Computed values

DFT (PBEsol) predicts that rhombohedral In3AlO6 (#146) (under biaxial strain of +1.5% in the (11-20) plane) has an electron effective mass of 0.20 m_0. DFT (PBE) predicts that orthorhombic HfTi2Ni3Sn3 (#44) (remark: doubtful) has an electron effective mass of 0.68 m_0. DFT (PBE) predicts that alpha-NaAlO2 (#166) (under biaxial strain of +1.2% in the (0001) plane) has an electron effective mass of 0.37 m_0. DFT-LDA gives SnGeSe2 (Pmc21) (-2% uniaxial strain along [100]) an electron effective mass of 0.25 m_0. DFT-LDA predicts that orthorhombic SiGe3O8 (#71) (-3% (001) biaxial strain, out-of-plane dimension fixed) has an electron effective mass of 0.36 m_0. DFT (PBEsol) predicts that cubic CdRh2O4 (#227) (with the lattice vectors of ZnRh2O4) has an electron effective mass of 0.49 m_0. DFT (PBE) predicts that monoclinic GeSi2O6 (#5) (+1.6% (100) biaxial strain, out-of-plane dimension fixed) has an electron effective mass of 0.68 m_0. mBJ gives monoclinic Al2SiGeO7 (#8) an electron effective mass of 0.54 m_0. r2SCAN meta-GGA predicts that orthorhombic LaPb2TaO6 (#25) has an electron effective mass of 0.41 m_0. optB86b-vdW predicts that ScSi2TaO8 (I-4m2) (+2% uniaxial strain along [001]) has an electron effective mass of 1.68 m_0. DFT (PBEsol) gives θ-Al2O3 (C2/m) (+2% uniaxial strain along [001]) an electron effective mass of 0.38 m_0. r2SCAN meta-GGA predicts that chalcopyrite ZnGeP2 (I-42d) (-2% biaxial strain in the (001) plane) has an electron effective mass of 0.34 m_0. PW91 gives a sheet of ZnSnBr6 (+1% biaxial strain in its plane) (remark: doubtful) an electron effective mass of 1.05 m_0. In experiments on unstrained SnO2 (P42/mnm), the electron mass is 0.3 m_e (density-of-states). r2SCAN+D3(BJ) predicts that SnO2 (P3121) (+1% biaxial strain in the (10-10) plane, other dimensions held) has an electron effective mass of 0.33 m_0. DFT-LDA predicts that brannerite-type ZnV2O6 (C2/m) (-3.6% uniaxial strain along [010]) (remark: doubtful) has an electron effective mass of 1.87 m_0. optB88-vdW predicts that cubic SrHfO3 (#221) has an electron effective mass of 0.48 m_0. DFT (PBEsol) predicts that monoclinic LaYNb2O8 (#5) (under biaxial strain of +1.5% in the (010) plane) has an electron effective mass of 1.24 m_0. LAK predicts that PbZnS2 (R-3m) has an electron effective mass of 0.24 m_0. GLLB-SC predicts that monoclinic Ge3Si3N8 (#9) (under biaxial strain of +3% in the (001) plane) has an electron effective mass of 0.35 m_0. In experiments on SiO2 (amorphous), the electron mass is 0.5 m_e (film, tunnelling effective mass, thermally grown thin oxide, Fowler-Nordheim tunnelling). DFT (PBE) predicts that high quartz (SiO2) has an electron effective mass of 0.52 m_0. rev-vdW-DF2 predicts that WMoTe4 (P-6m2) has an electron effective mass of 0.46 m_0. revPBE+D3(BJ) gives an isolated sheet of In2GaAlSe6 an electron effective mass of 0.32 m_0. DFT-LDA gives orthorhombic ScInN2 (#33) an electron effective mass of 0.50 m_0. DFT (PBE) gives Sc2InAlN4 (P2/m) (-3% biaxial strain in the (010) plane, other dimensions held) (remark: doubtful) an electron effective mass of 0.49 m_0.